DFT results

Pb₂Sn₂HgTe₅ (Cm)
functional: LAK
remark: doubtful: it includes the strain energy of another functional's geometry
E_f: -0.2 eV atom⁻¹

HfNiCuIn (F-43m)
functional: DFT-LDA
E_f: -0.4 eV atom⁻¹

Na₂BeGeSe₂S₂ (C2)
functional: r2SCAN meta-GGA
E_f: -1.0 eV atom⁻¹

BeZn₃S₄ (Amm2)
functional: DFT (PBEsol)
E_f: -0.9 eV atom⁻¹